At the DFT (PBEsol) level, Co3CrV4 [P4/mmm] ((001)-plane biaxial strain: -1%) shows a net magnetic moment of 0.56 μB/atom. At the DFT (r2SCAN) level, Co6NiGe [P-6m2] shows a formation energy of -0.01 eV/atom. According to SCAN+rVV10, Sn2STe [R-3m] has a formation energy of -0.30 eV/atom. At the hybrid DFT (HSE06) level, Cu2SrGeSb2 [P-3m1] ((0001)-plane biaxial strain: +1%) shows a volume of 23.2 Å³/atom. According to PET-OMat-S (machine-learned potential), MoVZr3C5 [Cm] has a lowest optical phonon at the zone centre (negative if imaginary) of 115.3 cm⁻¹. At the CHGNet 0.3.0 (machine-learned potential) level, Ge3Si3C2 [Pmm2] (uniaxial strain ε = -3.6% along [001]) (remark: doubtful: it relaxed to a cell whose proportions differ from the given one's by over 8%) shows an energy relative to the unstrained cell of 4.832 meV/atom and a uniaxial stress, positive in tension of -2.602 GPa. According to r²SCAN+rVV10, MnCrSe4 [C2/m] has a net magnetic moment of 0.88 μB/atom. At the DFT (PBEsol) level, In2Rh8TiHf5 [P2/m] ((100)-plane biaxial strain: +2.4%) shows a volume of 17.0 Å³/atom. At the SevenNet-l3i5 (machine-learned potential) level, Cu2ScO4 [I41/a] shows a lowest optical phonon at the zone centre (negative if imaginary) of 145.2 cm⁻¹. According to SCAN, sulphur dioxide [P21] (under 1.5 GPa pressure) has a calculated smallest direct gap of 3.353 eV. At the WC level, AlScMgTe4 [I-4] (+1% strain along the [110] axis, no transverse cell relaxation) shows a calculated band gap of 1.27 eV. At the PET-MAD-S 1.6 (machine-learned potential) level, InCu2Sc2 [P4/mbm] shows a formation energy of -0.43 eV/atom.